Calculated properties

V_N near the SiO2/Al0.25Ga0.75N interface on the polar faces of Al0.25Ga0.75N, 1.3 Å into the Al0.25Ga0.75N from interface 1, the metal face, (0001), of Al0.25Ga0.75N against SiO2 by TASK (remark: one site in one model; shallow levels aren't counted; the defect moves or rebonds away from this site) => q(E_F = E_VBM), Al0.25Ga0.75N 3 e
a Ga vacancy near the interface of Si3N4 on the polar faces of Al0.25Ga0.75N, 3.9 Å into the Al0.25Ga0.75N from interface 2, the N face, (000-1), of Al0.25Ga0.75N against Si3N4, at a site bonded to 4 N by TASK (remark: one site in one model; shallow levels aren't counted; a nearby site is lower; a lower state of another sort isn't counted; the defect moves or rebonds away from this site) => q(E_F = E_VBM), Al0.25Ga0.75N 3 e, stable charge state at the CBM of Al0.25Ga0.75N -3 e